Simulation summary

Crystal; System; Functional; Remark; Result
unmodified AlN (10-10) surface; ordered monolayer of the thiol C10H5F17S (R-SH → RS* + H*, R = 1H,1H,2H,2H-perfluorodecyl, H* on a surface anion), 2.59 × 10¹⁴ molecules/cm², 2 per cell; BEEF-vdW on rev-vdW-DF2 geometries; "this kind of calculation missed its lab check; such changes were mostly too negative; a packing with broken molecules is lower, so the layer may not last"; WF shift vs. uncoated substrate (flat-band vacuum-level step) 0.04 eV
reactant complex of the gas-phase addition MoOCl4 + SiH3N(CH3)2 → Mo(N(CH3)2)(SiH3O)Cl4; multiplicity: singlet; PW6B95-D3(BJ)//ωB97X-D3(BJ); not checked against measurements; ΔH(298 K) relative to separated reactants -35.3 kJ mol⁻¹
COOH* on CH2CHCHCH2-precovered Ru(0001), 2.0 CH2CHCHCH2 nm⁻²; periodic surface cell of 1.02 square nanometres; optB88-vdW//rev-vdW-DF2; the same calculation in rev-vdW-DF2 missed its lab check on clean surfaces; "energy of formation from H2O(g), CH4(g) and H2(g) 0.69 eV; ΔE_ads relative to the clean surface (positive = weaker adsorption) -0.27 eV"
uncovered (110) surface of SnO2 with the rutile structure; ordered monolayer of the carboxylic acid C7HF5O2 (R-COOH → RCOO* + H*, R = pentafluorophenyl, H* on a surface anion), 2.33 × 10¹⁴ molecules/cm², 1 per cell; optB88-vdW on rev-vdW-DF2 geometries; "not checked against measurements; sensitive to the slab's thickness"; reaction energy per molecule relative to the uncoated surface and gas-phase molecules (negative = favorable) -2.98 eV
clean TiN(100) slab; Cl atom (bonded to Ti of the surface) of the adsorbed product of the step TaCl5 → TaCl4* + Cl*, adsorbate coverage of 0.86 per nm²; PBEsol ΔSCF on r²SCAN+rVV10 geometries; "its lab check passed, but had no case like this; the product may have lower forms"; Cl 2p3/2 binding energy (referenced to the Fermi level, calibrated to one measured line) 197.89 eV
amorphous Ga-Zn oxide (Ga:Zn = 2:1); "O atom (bonded to 2 Ga and 1 Zn; 2.72 Å from the defect) at interstitial H (charge -1; as H on metal; nearest metals Ga at 1.5 Å, Ga at 2.5 Å, Ga at 2.8 Å, Ga at 3.0 Å and Ga at 3.1 Å)"; r2SCAN; "such values missed their lab check; a learned potential made the glass; usually not the lowest form at this charge"; "¹⁷O quadrupole coupling constant (C_Q) 6.55 MHz; asymmetry parameter of the nuclear quadrupole interaction 0.46"
polar orthorhombic (Pca21) HfO2 with La on 6.25% of the cation sites and H on 3.12% of the anion sites; unstressed, one Hf30La2O62H2 special quasi-random structure, single-domain, long axis labelled 1, positive 3 along the polarization relative to the fluorite parent phase; LDA; not checked against measurements; "33 component of the piezoelectric strain tensor d -2.9 pm/V; 31 component of the piezoelectric strain tensor d -1.6 pm/V; 32 component of the piezoelectric strain tensor d -1.7 pm/V; 15 component of the piezoelectric strain tensor d -1.8 pm/V; 24 component of the piezoelectric strain tensor d 6.6 pm/V; d33,f (clamped film, along c) -4.11 pm/V"
atomic H adsorbed on Si-terminated tetragonal WSi2(112) precovered with 4.0 N(CH3)2 per nm²; 1.24 nm² cell; r²SCAN+rVV10//rev-vdW-DF2; the same calculation in rev-vdW-DF2 missed its lab check on clean surfaces; "formation energy E_f with respect to gaseous H2 -0.52 eV; ΔE_ads relative to the clean surface (positive = weaker adsorption) 0.16 eV"
β-Si3N4(0001) surface with 6.0 NH2 and 6.0 NH groups per nm²; "Zr atom (in a molecule with no bond to the surface; bonded to 3 N and 5 C) of intact adsorbed ZrCp(NMe2)3, adsorbate coverage of 0.67 per nm²"; r²SCAN ΔSCF on r²SCAN+rVV10 geometries; "its lab check passed, but had no case like this; its calibration, in a metal, may not carry over; less sure for a transition metal in a compound"; Zr 3d5/2 BE (vs. E_vac of the adsorbate-free surface, one-point calibration to experiment) 184.90 eV
near-interface Si vacancy at nitrided SiO2 on the polar faces of 4H-SiC; 3.8 Å into the 4H-SiC from interface 2, the C face, (000-1), of 4H-SiC against nitrided SiO2, at a site bonded to 4 C, Fermi level at the VBM of 4H-SiC, against Si; r2SCAN; "one site in one model; the defect moves or rebonds away from this site; not checked against measurements"; ΔH_f (q = 0) 7.31 eV
third transition state in the aqueous cleavage of the Si-N bond of Si(OSiH3)3-NHSiH3 (a cluster model of silicon oxynitride) by HF2⁻ with NH4⁺; "3 further explicit waters, etchant at 1 mol/L, its parts already together, associative path; at this point: Si-N breaks"; ωB97M-V/SMD//B3LYP-D4; -; "WBI of the Si–N bond to the leaving group 0.16; IAO charge on the central Si atom 1.95 e; IAO atomic charge on the departing N atom -0.99 e"
a free-standing (101) film of 6 cation layers cut from tetragonal (P42/nmc) ZrO2; indexed on a 3.6 × 3.6 × 5.2 Å cell, with 2 H2O taken up on each face, doped with 2 Y for Zr and 1 O vacancy per 45 Å² cell, dopants in the second cation layer; r²SCAN+rVV10; "not checked against measurements; includes a lasting rearrangement of the host"; "mean doping-induced bond-vector change in cation layer 1 from the dopant-side face 0.68 Å; mean doping-induced bond-vector change in cation layer 2 from the dopant-side face 0.41 Å; mean doping-induced bond-vector change in cation layer 3 from the dopant-side face 0.10 Å; mean doping-induced bond-vector change in cation layer 4 from the dopant-side face 0.04 Å; mean doping-induced bond-vector change in cation layer 5 from the dopant-side face 0.02 Å; mean doping-induced bond-vector change in cation layer 6 from the dopant-side face 0.01 Å"